Computed values

TiNiSi2 [P4/mmm], -0.75% biaxial strain in the (110) plane | PBEsol | volume 12.3 Å³/atom
CGe2Si [P-6m2] | LDA | mean Fermi velocity 3.961 10⁵ m/s
ReS3SeW [P3m1] | PBE+D3(BJ) | net magnetic moment 0.08 μB/atom
BaK3 [Fm-3m] | r²SCAN (remark: doubtful) | mean Fermi velocity 5.093 10⁵ m/s
AlGa3N4 [P3m1], pressure: 20 GPa | PBE | volume 10.8 Å³/atom
Fe3Ni2Pt [C2/m], (001) in-plane biaxial strain of +3% | EAM (force field) | energy relative to the unstrained cell 0.185 meV/atom | mean in-plane stress, positive in tension -2.481 GPa
CrMnP8 [C2] | PBEsol | density of states within about 0.2 eV of the Fermi level 0.296 states/eV per atom | spin polarisation near the Fermi level 50.46 % | largest spin moment on one atom 0.873 μB
Sb2Te3 [Pnma], uniaxial [001] strain of +1.2% | PBE+D3(BJ) (remark: doubtful: the k-points may have missed a band edge, or a crossing of bands) | mean electron effective mass 0.09 m_e
CuFe2O6Sr3 [P4/mmm] | vdW-DF2 | density of states within about 0.4 eV of the Fermi level 0.384 states/eV per atom | spin polarisation near the Fermi level -57.68 % | largest spin moment on one atom 2.777 μB
GdZnTl [P63/mmc] | LDA | largest spin moment on one atom 6.981 μB
Al2BaO6Zr [P4/mmm] | PBE0@PBE | calculated band gap 4.29 eV
BaO6SrTi2 [P4/mmm] | CHGNet 0.3.0 (machine-learned potential) | volume 12.7 Å³/atom